Computed values

An O atom (bonded to 2 Ga and 1 Zn; 2.60 Å from the defect) at interstitial H (charge -1; as H on metal; nearest metals Zn at 1.7 Å, In at 1.9 Å, Zn at 2.6 Å, Ga at 2.8 Å and Ga at 3.0 Å) in a-InGaZnO4 (cooling rate 270 K/ps) was studied in r²SCAN (remark: not checked against measurements; a learned potential made the glass; usually not the lowest form at this charge; without the cell's charged background, about 0.2 eV higher per unit of positive charge; with the core hole its sign may differ), where its O 1s XPS binding energy shift (initial-state approximation) referenced to the mean of all O sites in the defect-free film equals 0.01 eV and its initial-state ΔBE(O 1s) vs. the same atom without the defect equals -0.25 eV.